DFT results

| Crystal | Space group | System | Theory | Remark | Result |
|---|---|---|---|---|---|
| amorphous SiO2 with 4.1 OH per nm² | - | reaction Ru(chd)(CO)3 → Ru(chd)(CO)2* + CO (Ru(chd)(CO)3 = tricarbonyl(1,3-cyclohexadiene)ruthenium) at a full inhibitor layer of (dimethylamino)trimethylsilane (bound by SiMe3(NMe2) + H* → SiC3H9* + C2H7N; 2.8 per nm²), less one molecule per cell,, 1.45 nm² cell, gas at 10 Pa | transition-state theory on ωB97M-V//r2SCAN+rVV10 | not checked against measurements; one patch of a glass that a learned potential made; the slab has a lower form; with estimated vibrations | activation energy of the reaction from the adsorbed state, from the local Arrhenius slope at 250 °C 1.48 eV; log10(k/s⁻¹) from the adsorbed state at 250 °C -0.3; decadic logarithm of the reaction probability per incident molecule at 250 °C -12.2 |
| the gas-phase dissociation C(OH) → C + OH | - | - | CCSD(T)//ωB97X-D3(BJ) | not checked against measurements | bond dissociation energy (BDE) at 0 K 5.44 eV |
| W2N | I41/amd | randomly placed W vacancies, 3.1 per 100 lattice sites, or 5% of the W sites | DFT-PBEsol | - | r.m.s. atomic displacement √⟨u²⟩ relative to the lattice sites 0.08 Å; largest principal strain against the perfect crystal at equal volume (in any cell, uncertain by up to 2 points) 1.1 % |
| amorphous In-Ga-Zn oxide (In:Ga:Zn = 2:1:3) | - | Zn atom (neighbours O at 1.89, 1.95, 2.05 and 2.13 Å; nearest metal Ga at 2.75 Å; 2.56 Å from the defect) at interstitial H (charge 0; as H on metal; nearest metals Zn at 1.8 Å, Zn at 1.9 Å, Zn at 2.6 Å, Ga at 2.6 Å and Zn at 3.0 Å) | LAK on r2SCAN geometries | a learned potential made the glass; the structure isn't a minimum in HSE06; this form is never the stable one in HSE06 | s-like net spin within the atom's PAW radius -0.002 electrons; p-projected spin density integrated over the atomic PAW sphere -0.003 electrons; l = 2 spin population in the atom's PAW augmentation sphere 0.000 electrons |
| gas-phase reaction Zn(C2H5)(acac) → Zn(C2H5)(CH3) + CH3C(O)CHCO | - | acac: acetylacetonate | CCSD(T)//PBE0-D3(BJ) | not checked against measurements | molar reaction enthalpy at 298 K 229.1 kJ/mol |
| intermetallic Sr3Sn5 | Cmcm, no. 63 | r2SCAN-optimized geometry with lattice parameters b < a < c | DFT-r2SCAN | - | ballistic conductance per unit area across the (111) plane 0.234 ×10¹⁵ S/m² |
| aqueous cleavage of the B-O bond of B(OH)2-OPO(OH)2 (a cluster model of borophosphosilicate glass) by F⁻ | - | 1 M etchant, 3 more waters treated explicitly, associative channel | B3LYP-D4/C-PCM | this method missed its lab check | ΔG(lower → upper point) at T = 25 °C using the barrier-determining pair from ωB97M-V 28.8 kJ/mol |
| intermetallic Na3Hg2 | P42/mnm, no. 136 | r2SCAN lattice parameters and atomic positions | r2SCAN+SOC + Boltzmann transport with a constant mean free path | the same calculation in r2SCAN missed its lab check; so anisotropic that a polycrystal's value can lie far from the mean | single-band carrier concentration at 295 K from the absolute value of the mean RH 1.60 ×10²² cm⁻³; ratio of Hall mobility to mean free path (in nm) at 295 K 1.24 cm2/V·s |
| amorphous indium gallium zinc oxide with an atomic ratio of In:Ga:Zn = 2:1:2 | - | Zn atom (bonded to 4 O at 1.90 to 2.04 Å), undefected host, quenched structure no. 3 | HSE06 on r2SCAN geometries | such values missed their lab check; a learned potential made the glass | ⁶⁷Zn quadrupolar coupling constant C_Q -18.7 MHz |
| clean MgO(100) | - | C atom (bonded to 3 H and C) of intact adsorbed EtOH, adsorbate coverage of 0.71 per nm² | r2SCAN on r2SCAN+rVV10 geometries | - | ground-state q_Bader(C) 0.07 e; Bader charge of C with the core hole (hole charge included) -1.08 e; ΔN_Bader of the adsorbate (core-hole state minus ground state, overestimates charge transfer) 0.09 |
| non-crystalline InGaZnO4 formed by cooling at 270 kelvin per picosecond | - | Ga atom (bonded to 4 O at 1.83 to 1.88 Å), undefected host, quenched structure no. 3 | DFT-r2SCAN | such values missed their lab check; a learned potential made the glass | ⁷¹Ga QCC (C_Q) 14.1 MHz; EFG tensor asymmetry 0.38 |
| tungsten silicide (WSi2) | I4/mmm, no. 139 | vacancy on the Si sublattice at the (110)-plane stacking fault, one half-crystal displaced by 1/4[1-11] relative to the other | PBEsol on r2SCAN geometries | not checked against measurements | segregation energy at the site closest to the fault plane (negative = bound) -0.722 eV |
| non-crystalline Ga-Zn oxide of metal composition Ga:Zn = 5:1 | - | O atom (bonded to 3 Ga and 1 Zn at 1.92 to 2.03 Å), undefected host, quenched structure no. 1 | r2SCAN with semicore states | such values missed their lab check; a learned potential made the glass | ¹⁷O quadrupolar coupling constant C_Q 1.63 MHz |
| CoO + F⁻ channel of DEA to gaseous CoOF | - | - | PBE0-D3(BJ)//ωB97X-D3(BJ) | not checked against measurements | thermodynamic energy threshold E_thr at 0 K 1.80 eV |
| clean Si(001)-2×1 at an in-plane strain of +3.0% | - | reaction Ge (adatom) + Si (top layer) → Ge (top layer) + Si (adatom) (an adatom's exchange into the top layer), 2.51 nm² supercell | RPBE//r2SCAN+rVV10 | not checked against measurements; a bare dimer is flat rather than buckled in some state; its electronic state is in doubt; on this stretched face a flat dimer may be lower | ΔE‡_rev 0.58 eV |
| amorphous HfO2 with 6.7 F per nm² | - | reaction SiMe3(NMe2) → SiMe3* + NMe2* (SiMe3(NMe2) = (dimethylamino)trimethylsilane), 1.19 nm² cell | r2SCAN+rVV10 | one patch of a glass that a learned potential made; the slab has a lower form | dTS(Si–F) of the bond formed in the reaction 1.95 Å; dTS(N–Hf) of the bond formed in the reaction 2.33 Å; Si–N separation at the saddle point for the bond that breaks 2.01 Å; lower bound on the imaginary frequency of the transition state 66 cm^-1 |
| Cu | Fm-3m, no. 225 | brittle cleavage along a (111) sheet of Os solutes occupying Cu lattice sites, 4.52 Os atoms/nm² (1 per 4 primitive in-plane cells), charge-neutral supercell, cleavage plane between atomic layers 2.06 Å apart, Os in the crystal prior to cleavage | DFT-r2SCAN | - | net Bader charge of osmium -0.44 e; d_min(Os-Cu) 2.527 Å; out-of-plane expansion at the sheet 0.08 Å |
| ordered Ge0.25Si0.75 | P-4m2, no. 115 | Au_{i}, chemically ordered alloy | r2SCAN with HSE06 band edges | a lower state may be missing; spin-orbit coupling matters here, and is left out; less sure for a partly filled d or f shell; a charge may not be stable; this method missed its lab check | (1+/0) defect level above the top of the valence band 0.74 eV; (1+/0) defect level below the bottom of the conduction band 0.19 eV; (0/1-) defect level above the top of the valence band 0.90 eV; (0/1-) defect level below the bottom of the conduction band 0.02 eV |
| substitutional N at the O site in a-InGaZnO with In:Ga:Zn = 3:2:1 | - | site: O, original coordination: 2 Ga (1.86, 1.95 Å) + 1 In (2.15 Å), Fermi level: CBM, reference states: ½N2 and ½O2 | HSE06 (relaxed in HSE06) | a learned potential made the glass; not checked against measurements, and a related check on crystals missed; one site in one model | formation energy at charge +1 5.10 eV; formation energy at charge 0 4.35 eV; formation energy at charge -1 3.80 eV |
| pseudomorphic Ag film on the bare cubic TaN(100) surface | - | - | RPBE | the same calculation in r2SCAN+rVV10 missed its lab check on wetting; depends on the slab's thickness, as the crystal is unstable; a soft, vacancy-free slab, unlike the real crystal; the slab's layers can slide, which moves energies by 0.2 eV | energy per atom to add ML 1, referenced to strain-free bulk metal (negative if wetting) 0.32 eV; layer 2 addition energy per atom, relative to the equilibrium bulk metal 0.00 eV; Δγ = (EML/sub − E_sub − N E_bulk)/A 0.54 J m-2; energy released per atom on forming the first monolayer from free gas-phase atoms (positive if exothermic) 1.69 eV |
| initially bare Si(100), with buckled dimers (p(2×2)), after adsorbing 6.8 HF per nm² | - | removal of one surface atom as SiF4(g), 1.18 nm² cell | HSE06//r2SCAN+rVV10 | not checked against measurements; a rebuilt layer, which a real surface needn't reach; an upper bound | energy cost of removal at the easiest site found, with any ligands abstracted from the surface 2.41 eV |
| uncovered Ru(0001) compared with a SiOCH surrogate, methylated amorphous SiO2 carrying 2.8 Si-bound CH3 and 1.4 OH per nm² | - | initial uptake of tricarbonyl(trimethylenemethane)ruthenium after the inhibitor bis(dimethylamino)dimethylsilane (100 Pa; a full layer wherever it stays), P_prec = 10 Pa | transition-state theory on optB88-vdW//r2SCAN+rVV10 (no better than guessing on published processes) | r2SCAN+rVV10 missed its lab check on sticking probabilities; first steps on ideal surfaces, not a film's selectivity; one patch of a glass that a learned potential made; the limits are for a further step that takes 1 s or no time; the slab may have a lower form; this approach missed its lab check on selectivity; uptake on Ru(0001) may be too high; uptake on SiOCH may be too high | log10 uptake-rate ratio, Ru(0001) over SiOCH, at 150 °C (lower bound) 5.3; log10 uptake-rate ratio, Ru(0001) over SiOCH, at 250 °C (lower bound) 4.2; log10 uptake-rate ratio, Ru(0001) over SiOCH, at 350 °C (lower bound) 3.4; upper estimate of log10 of the uptake rate on Ru(0001) relative to SiOCH at 150 °C 7.6; upper estimate of log10 of the uptake rate on Ru(0001) relative to SiOCH at 250 °C 6.0; upper estimate of log10 of the uptake rate on Ru(0001) relative to SiOCH at 350 °C 5.0 |
| amorphous indium gallium zinc oxide with an atomic ratio of In:Ga:Zn = 2:1:1 | - | O atom (neighbours Ga at 1.89 Å (which has 4 O), In at 2.11 Å (6 O), Zn at 2.14 Å (4 O), In at 2.25 Å (6 O); 3.95 Å from the defect) at an O vacancy (charge +2; the missing O was bonded to 2 In, 1 Ga and 1 Zn; nearest metals Zn at 2.2 Å, Ga at 2.4 Å, In at 2.4 Å, In at 2.6 Å and Zn at 3.5 Å), broadening = 1 eV, energy calibrated to expt. ZnO peak | r2SCAN with a full core hole | such values missed their lab check; a learned potential made the glass | rising-edge energy at 0.25 Mb in the O K-edge absorption spectrum 532.07 eV; normalized first moment of the O K-edge XAS spectrum over 528–548 eV 538.41 eV; energy position of peak 1 of 4 in the O K-edge X-ray absorption near-edge structure 533.9 eV; O K-edge absorption peak energy (2nd of 4 peaks) 535.6 eV; energy of the 3rd of 4 peaks in the O K-edge XAS spectrum 537.8 eV; location of the 4th of 4 maxima in the O K-edge absorption cross-section 542.4 eV |
| pair of neutral V and Os atoms in vacuum | - | lowest state identified, spin-unrestricted SCF | scalar-relativistic MP2 | less sure, as one determinant describes the pair poorly; unlike r2SCAN's | difference between the numbers of majority- and minority-spin electrons at 1.8 Å 3 |
| gas-phase dissociative ionization e⁻ + MoMe → Mo⁺ + CH3 + 2 e⁻ | - | - | CCSD(T)//ωB97X-D3(BJ) | not checked against measurements | thermodynamic energy threshold E_thr at 0 K 9.12 eV |
| dangling bond on a Si atom back-bonded to three Si atoms, with O added, near the interface between HfO2 and Si(001) | - | 0.6 Å deep in Si, interface 1, top HfO2/Si(001) interface | HISS | one site in one model; a nearby site is lower; a lower state of another sort isn't counted; the site was built around H, so may be tight; a lower structure may be missing; the passivant also bonds to other atoms; not checked against measurements | dissociation energy to release a free O atom with the Fermi level at the VBM of Si (positive if bound) 5.09 eV |
| Al(CH3)2 adsorbed on Al/Sc-terminated Al3Sc(111) | - | - | rev-vdW-DF2 | - | Bader charge on the adsorbate (net) -0.02 e; work function change upon adsorption at one adsorbate per 1.16 nm² -0.13 eV; upper end of the adsorbate's harmonic vibrational spectrum 3017 cm^-1 |
| β-Si3N4(0001) with 6.0 × 10¹⁴ cm⁻² OH and 6.0 × 10¹⁴ cm⁻² NH | - | reaction O-H* + Ru(EtCp)(NC4H4) → O-Ru(EtCp)* + pyrrole (Ru(EtCp)(NC4H4) = (ethylcyclopentadienyl)(pyrrolyl)ruthenium), surface cell area 1.50 nm² | r2SCAN+rVV10 | not checked against measurements; the slab has a lower form | reaction energy from the separated reactants to the adsorbed products -0.23 eV; overall reaction energy, separated reactants to separated products 0.94 eV; energy cost of desorbing the volatile by-product 1.17 eV |
| reaction AlCpCl2* → AlCl2* + (Cp)* on Al-terminated γ-TiAl(110) | - | - | harmonic transition-state theory on rev-vdW-DF2 | this method missed its lab check on barriers | log10 k_fwd (s⁻¹) at 200 °C 8.9; log10 k_fwd (s⁻¹) at 300 °C 9.6; log10 k_fwd (s⁻¹) at 400 °C 10.1; 300 °C reverse rate constant per site at unit coverages, log10(k/s⁻¹) 10.1; log10 of the reactive sticking coefficient at 300 °C 0.0 |
| the gas-phase silylation GeCl4 + SiHCl3 → GeCl3SiCl3 + HCl | - | - | transition-state theory with Eckart tunneling on PW6B95-D3(BJ)//ωB97X-D3(BJ) | not checked against measurements | log10(k∞/cm³ molecule⁻¹ s⁻¹) at 100 °C -49.5; log10(k∞/cm³ molecule⁻¹ s⁻¹) at 200 °C -42.1; log10(k∞/cm³ molecule⁻¹ s⁻¹) at 300 °C -37.3; log10(k∞/cm³ molecule⁻¹ s⁻¹) at 400 °C -33.8 |
| W | Im-3m, no. 229 | free-standing (110) slab, 0.9 nm thick,, 4-monolayer film, J ∥ [001], 300 K | PBEsol on rescaled r2SCAN geometries | not checked against measurements | ballistic-limit G/W (chemical potential shift Δμ = -0.2 eV) 16.5 G₀/nm; ballistic-limit G/W (chemical potential shift Δμ = -0.1 eV) 16.7 G₀/nm; ballistic-limit G/W (chemical potential shift Δμ = +0.1 eV) 17.1 G₀/nm; ballistic-limit G/W (chemical potential shift Δμ = +0.2 eV) 18.0 G₀/nm |
| Co(CH2CHCH2)(CO)2* fragmentation step giving Co(CO)2* + CH2CHCH2* on a CoAl(110) slab with an Al/Co mixed termination | - | - | optB88-vdW//rev-vdW-DF2 | this method puts whole depositions too far uphill | surface reaction energy ΔE, each adsorbate in its own cell -0.13 eV |